First-principles data

monoclinic GeSi3O8 (#12) (uniaxial strain ∥ [001]: +1%) was studied in LDA, where its average electron effective mass equals 0.48 m0.
orthorhombic Ag2SO4 was studied in LDA, where its average electron effective mass equals 0.46 m0.
Within GGA-PBE, trigonal AlYBN3 (#156) is found to have an average electron effective mass of 0.28 m0.
NaLiS2 (P63/mmc) (-0.8% uniaxial strain along [1-100]) was studied in GGA-PBE, where its average electron effective mass equals 0.38 m0.
Within optB88-vdW, monoclinic Ti3HfO8 (#12) (+2.25% [100]/[010] shear strain) (remark: doubtful) is found to have an average electron effective mass of 0.96 m0.
monoclinic Sn2CSiO8 (#5) (+3% (100) biaxial strain) was studied in GGA-PBE, where its average electron effective mass equals 0.59 m0.
Within GGA-PBE, an atomically thin sheet of In6Se5S is found to have an average electron effective mass of 0.19 m0.
Within GGA-PBEsol, rhombohedral GaY3O6 (#146) is found to have an average electron effective mass of 0.44 m0.
orthorhombic TiHfSn2O6 (#38) (uniaxial strain ∥ [001]: -2.4%) was studied in GGA-PBEsol, where its average electron effective mass equals 0.95 m0.
monoclinic AlGa3In2P6 (#8) was studied in GGA-PBE, where its average electron effective mass equals 0.10 m0.
Within GGA-PBE, tetragonal Zr2CaSrO6 (#123) is found to have an average electron effective mass of 0.52 m0.
Within PW91, orthorhombic PbTiBa2O6 (#38) is found to have an average electron effective mass of 0.56 m0.